Calculated properties

Formula; Space group; System; Theory; Remark; Result
OH-terminated α-cristobalite SiO2(101) with 4.9 single Si-OH groups per nm²; -; "band of the Si-O stretch of OH bonded to Si (mixed with the motion of the slab's own bonds; bend of OH bonded to Si; the higher in wavenumber of 2 such; 5 modes per cell) at the reacting site after the step O-H* + HfCp2Cl2 → O-Hf(C5H5)2Cl* + HCl, slab model with a cell area of 1.6 nm²"; rev-vdW-DF2; "such values missed their lab check in r2SCAN+rVV10; the product may have lower forms"; intensity-weighted mean harmonic frequency 941 1/cm
product complex of the gas-phase ligand exchange Ni(acac)2 + AlH(CH3)2 → NiH(acac) + Al(acac)(CH3)2; -; "triplet; acac: acetylacetonate"; ωB97X-D3(BJ); -; "distance between the Al and O atoms that become bonded in the reaction 1.85 Å; Mayer bond order of the new Al–O bond made by the reaction 0.60"
GeO2 (amorphous); -; one H2O molecule, at rest in the deepest energy well of a single cell, centered 2.5 Å from the closest atom of the undisturbed matrix, with a closest contact of 2.04 Å between H and O; r²SCAN+rVV10; a learned potential made the glass; "net charge of the molecule from Bader analysis 0.09 e; longest intramolecular bond length 0.985 Å; maximum displacement d_max of any glass atom 0.48 Å; host strain energy 0.68 eV"
4H-SiC; P6_3mc; Mg_{Si}–Ge_{Si}, on a hexagonal Si lattice site and a quasi-cubic Si lattice site, respectively, total spin moment 3 μB in the +1 charge state and 2 μB in the 0 charge state; r2SCAN; "the pair isn't bound at some charges; this method missed its lab check"; "(+/0) CTL above the VBM 0.05 eV; (+/0) CTL below the CBM 2.56 eV"
reaction TiCpCl3* → Ti(cyclo[CCHCHCHCH])Cl3* + H* on Al-terminated Al3Ti(110) precovered with 7.1 CH3 per nm²; -; periodic surface cell of 1.4 square nanometres; RPBE//rev-vdW-DF2; "the layer has a lower arrangement that the search missed; the search may have missed a lower arrangement of the layer; the layer is metastable"; transition-state energy relative to the gas-phase reactant 4.08 eV
reaction Ru(CH2CHCHCH2)(PhEt)* + O* → Ru(CH2CHCHCH2)* + cyclo[C(CH2CH3)CH(O)CHCHCHCH]* on Ru(10-15) precovered with 5.9 O per nm²; -; 1.69 nm² cell, PhEt: ethylbenzene; RPBE//rev-vdW-DF2; "the layer rearranges into a higher form than its reference, and a lower one may exist; the search may have missed a lower arrangement of the layer; only an estimate, as no saddle converged"; activation barrier from reactants adsorbed at infinite separation 1.77 eV
W(CH3)6(g) + 3 H2(g) → W(s) + 6 CH4(g); -; -; ωB97M-V with measured sublimation enthalpies; this method missed its lab check; enthalpy change of the reaction at 298 K -7.62 eV
GaAs; F-43m; ordered alloy formed by replacing 1 out of every 8 As atoms with N, neutral Ga8As7N supercell, space group F-43m, uniaxial tension along [111], all other stress components relaxed; RPBE; "not checked against measurements; the structure may change to another form before the highest stress; earlier instabilities weren't tested; the guest probably rearranges at a first, lower peak"; ideal tensile strength (a later, higher peak of the true stress) 7.33 GPa
C_O with added F near the a-Al2O3/a-InGaZnO4 interface; -; 6.3 angstroms inside the InGaZnO4 (amorphous) from interface 2; HISS; "one site in one model; the glass itself may hold the carrier; includes a wider rearrangement of the stack; its depth differs with its charge; the same calculation in HSE06 missed its lab check"; (+5/+3) charge transition level above the VBM of amorphous InGaZnO4 2.77 eV
perovskite CaTiO3 with 2 K on the Ca site and 1 O vacancy in 8 formula units; -; most favorable arrangement found, cell and ions relaxed, space group Pm, pseudo-cubic axes with a ≤ b ≤ c, monodomain fixed-strain response at 0 K; PBEsol; "the same calculation in r2SCAN+rVV10 missed its lab check; the perovskite cell's tilts and polarity may come from its cation order; the cell is polar, so this may be a frozen ferroelectric's response; r2SCAN+rVV10 overestimates undoped CaTiO3's permittivity"; "effective dielectric constant along the a axis over a ±1 MV/cm field range 160; electric-field-induced polarisation in the a direction at 1 MV/cm 14.07 μC/cm2; capacitive energy density at an a-axis electric field of 1 MV/cm 4.84 J/cm³"
Ge(110), with one H on each top Ge atom; -; etch step (*Ge)(*GeH)2Ge(OH) + H2O(g) → (*Ge)(*GeH)Ge(OH)2 + *GeH2 (H2O breaking the Ge-Ge chain bond), 1.36 nm² cell; r²SCAN+rVV10; this method missed its lab check on barriers; "forward barrier from the adsorbed state 2.05 eV; ΔETS vs. isolated reactants 1.69 eV; reverse barrier 0.85 eV"
solid Al(C5H15N2Si)3 (C5H15N2Si has SMILES CN(C)[N-][Si](C)(C)C); -; hypothetical molecular crystal, P-1, primitive cell containing 4 f.u., structure prototype: the In analog; rev-vdW-DF2; -; "mean Al–N bond distance 1.830 Å; shortest intermolecular d(H···H) 2.08 Å; shortest non-bonded N...H distance between molecules 2.69 Å; shortest non-bonded C...H distance between molecules 2.85 Å"
amorphous In-Ga-Zn-O (In:Ga:Zn = 3:2:1); -; "Ga atom (bonded to 4 O; 3.27 Å from the defect) at an O vacancy (charge +2; the missing O was bonded to 4 In; nearest metals In at 2.4 Å, In at 2.4 Å, In at 2.6 Å, In at 2.7 Å and Ga at 3.3 Å)"; HSE06 on r²SCAN geometries; "such values missed their lab check; a learned potential made the glass; includes a lasting rearrangement of the glass"; ⁷¹Ga C_Q 32.9 MHz
bare Ir(111); -; band of the antisymmetric deformation of CH3 bonded to Ir (2 modes per cell) at the reacting site before the step Me* + H* → CH4 (earlier: CH4 dissociates at a bond to H), 1.0 nm² cell; r²SCAN+rVV10; such values missed their lab check in r2SCAN+rVV10; "intensity-weighted mean harmonic frequency 1420 1/cm; harmonic wavenumber ν̃ of the deuterated analogue (D instead of H) 1033 1/cm"
monoclinic HfO2(-111), initially bare, with 0.8 HCl per nm² added; -; recoil ejection of HfCl from the surface, kick along the outward normal to the entire HfCl group with the ligands it shares with neighbours, 6 Hf–O and 2 Cl–Hf surface bonds, Hf 1.82 Å beneath the top atom, cell area 1.31 nm², 0 K; HSE06 on r²SCAN geometries; not checked against measurements; unrelaxed binding energy of HfCl (cost of removal as a neutral unit, all atoms fixed) 24.12 eV
Cu; Fm-3m; randomly distributed Zr_Cu substitutional defects, c = 12.0/100 per lattice site, no phonons, direction-averaged; r²SCAN + Kubo-Greenwood on PBEsol geometries; -; "residual resistivity ρ0 115 micro-ohm cm; ρ_res/c (c = defect concentration) 9.6 μΩ cm per % of sites"
β-Si3N4(0001) with 6.0 NH2 and 6.0 NH per nm²; -; "reaction N-Si(SiCl3)Cl2* + N2H4 → N-Si(SiCl3)Cl(NHNH2)* + HCl (co-reactant's ligand exchange; following N-H* + Si2Cl6 → N-Si(SiCl3)Cl2* + HCl; the grafted Si is bonded to one NH of the surface; SiCl3 = trichlorosilyl), 1.50 nm² cell"; ωB97M-V//r²SCAN+rVV10 with a CCSD(T) cluster correction; not checked against measurements; "adsorption energy before reaction (negative if bound) -0.73 eV; ΔE_rxn from the separated reactants to the separated products 0.30 eV; reaction energy from separated reactants to adsorbed products, before desorption -0.57 eV; desorption energy of the volatile product 0.87 eV"
TaSi2; P6222; dissolved Ca, rich limits set by the pure elements or spontaneous vacancies, ignoring other compounds; RPBE on r²SCAN geometries; the same calculation in r2SCAN missed its lab check; "Q (V_Si mechanism, equilibrium, Ta-rich, from the most stable site) 1.80 eV; equilibrium activation energy Q for diffusion via Si vacancies in the Si-rich limit, measured from its lowest-energy site 4.47 eV"
Cl_O in amorphous Ga-Zn oxide (Ga:Zn = 1:1); -; -; DD-PBE0; "a learned potential made the glass; not checked against measurements"; "SD over sites of the energy of incorporation from ½Cl2 into an existing oxygen vacancy (charge 0 before, +1 after, Fermi level at the conduction band edge) 0.45 eV; SD over sites of the energy of incorporation from ½Cl2 into an existing oxygen vacancy (charge +2 before, +1 after, Fermi level at the conduction band edge) 0.55 eV"
4-cation-layer (0001) free-standing slab of La2O3 in the hexagonal P-3m1 phase; -; each face with 1 O swapped for 2 Cl apiece per 53 Å² cell, 2 × 2 lateral supercell, indexing cell 3.9 × 3.9 × 6.1 Å; r²SCAN+rVV10; "not checked against measurements; the film left that phase as it relaxed, and what it became depends on the search"; "layer-resolved ECoN averaged over both slab faces, cation layer 1 from the surface 5.5; layer-resolved ECoN averaged over both slab faces, cation layer 2 from the surface 5.9"
clean RuO2(110); -; ordered monolayer of the carboxylic acid C13H26O2 (R-COOH → RCOO* + H*, R = dodecyl, H* on a surface anion), packing density 3.4 molecules/nm², 2 per supercell; optB88-vdW on rev-vdW-DF2 geometries; "not checked against measurements; r2SCAN+rVV10's magnetism here may be an artefact; noisy by about 0.05 eV"; WF of the uncoated surface 5.76 eV
Σ67 (337)[1-10] symmetric tilt grain boundary in rock-salt MgO; -; -; PBEsol; not checked against measurements; grain boundary energy 2.431 J m-2
Si(111) with a full monolayer of Cl, one bound to each top Si atom; -; "Ru atom (in O2Ru; bonded to 2 O, and to Cl of the surface) of reacted RuO4 (split into ClO2Ru (with Cl from the slab, on Si) and 2 × O (on Si)), at a coverage of 0.87/nm²"; PBEsol ΔSCF on r²SCAN+rVV10 geometries; "its lab check passed, but had no case like this; its calibration, in a metal, may not carry over; other products may be lower; less sure, as electrons probably drifted into a level that the hole pulls down; functionals disagree widely; less sure for a transition metal in a compound"; Ru 3d5/2 core ionization energy (relative to the vacuum level of the surface with no adsorbate, calibrated using one experimental peak) 287.25 eV
a-InZnO (In:Zn = 2:1); -; "O atom (bonded to 3 In and 1 Zn; 3.59 Å from the defect) at an O vacancy (charge +2; the missing O was bonded to 3 In; nearest metals In at 2.0 Å, In at 2.5 Å, In at 3.4 Å, In at 3.5 Å and In at 3.7 Å)"; r2SCAN; "such values missed their lab check; a learned potential made the glass"; "C_Q(¹⁷O) 2.21 MHz; asymmetry parameter of the nuclear quadrupole interaction 0.77"
m-ZrO2; -; Sc_{Zr}–N_{O}, charge +1, spin 1/2, on the O site with 3 Zr at a mean 2.09 Å, about C1 symmetry, nucleus: Zr with 6 O at 2.06 to 2.27 Å and 1 N at 2.25 Å, 2.25 Å from the atom with the most spin; PBEsol on HSE06 geometries; "the isotropic part is numerically unsure by about 3 MHz; the isotropic part lacks core polarization"; isotropic ⁹¹Zr HFCC 9.09 MHz
t-phase HfO2 (P42/nmc) with 6.25 cation % Y filled layer by layer into adjacent cation planes stacked along [010] of the polar phase and compensating vacancies at 1.56% of the O positions; -; supercell of Hf30Y2O63, σij = 0 for all components; PBEsol; "the same calculation in r2SCAN+rVV10 missed its lab check; the tetragonal cell is distorted, and is tetragonal only on average; the cell is held, and may deform if free; functionals disagree widely; the atoms moved further after the cell was relaxed, which leaves some stress"; "average clamped static dielectric constant 44.3; smallest principal value of εr^S (static) 22.0; intermediate principal value of the clamped static dielectric tensor 49.1; ε_max^S (static, largest principal value) 61.9"
GaF3(01-12) with a single GaF3 unit added; -; reaction Ga* + 3 F* + C2H6(g) → GaF2(C2H5)(g) + HF(g) at the added Ga atom (originally bonded to 6 F), in-plane supercell area: 2.01 nm2; r²SCAN+rVV10; this method missed its lab check on which materials etch; overall reaction energy per atom removed 3.59 eV
zinc-blende GeSi; F-43m; Ir_{Si} center, ordered approximant, net defect charge +1 e; HSE06; from a small supercell, whose images affect the defect strongly; "Ir-Ge bond length (4 nearest Ge atoms) 2.40 Å; Ir–Ge stretching force constant for the 4 nearest Ge neighbors 9.4 eV/Å²"
Al8SbAs7; F-43m; I_{As} center, ordered-alloy cell, site 4b, Al coordination number 4, mean interatomic distance to these Al atoms 2.48 Å; HSE06; "a less sure level; may be too deep; a charge may not be stable"; "(2+/+) CTL above the VBM 1.32 eV; (2+/+) CTL below the CBM 0.34 eV; (+/0) CTL above the VBM 1.46 eV; (+/0) CTL below the CBM 0.20 eV"
Ga3AlP4; P-43m; Ni_{Al} center, ordered phase of the alloy; HSE06; this method missed its lab check on levels; "zero-phonon line (ZPL) for hole capture at q = -2 1.68 eV; Franck–Condon relaxation energy on hole trapping by the -2 charge state 0.17 eV; average vibrational quantum for hole capture by a center of charge -2 29 meV; Huang–Rhys factor (lower bound) for hole capture in the -2 charge state 6.0; classical activation barrier to radiationless hole capture at a centre of charge -2 3.26 eV; luminescence peak if a centre of charge -2 captures a hole radiatively 1.51 eV"
gas-phase dissociative electron attachment e⁻ + AlCl2(Me-amd) → AlCl(Me-amd)⁻ + Cl; -; Me-amd: N,N'-dimethylacetamidinato; CCSD(T)//ωB97X-D3(BJ); not checked against measurements; reaction threshold energy from thermochemistry at 0 K 4.44 eV
zinc-blende GaP; F-43m; Te on P's site next to a vacancy of Ga, in its lowest form at each charge; r2SCAN; not checked against measurements; "minimum principal component of the elastic dipole tensor, charge state -2, Fermi level at the valence band maximum (positive for expansion) -2.5 eV; P2 (principal elastic dipole components ordered P1 ≤ P2 ≤ P3, positive = expansive), q = -2, EF = E_VBM 0.8 eV; maximum principal elastic dipole, charge -2, EF − E_VBM = 0 (positive for expansion) 0.8 eV"